{"compound": "diffusion of the interstitial N along the coincidence interface of tetragonal WSi2(110) with Si-terminated 3C-SiC(111)", "system": "matched at 4:9 surface cells, rotated by 0.2°, SiC strained by -1.7% and -2.5%", "method": "DFT (r2SCAN)", "remark": "this method missed its lab check; an idealized interface", "defect segregation energy with respect to bulk WSi2 (negative = bound) [eV]": -4.16}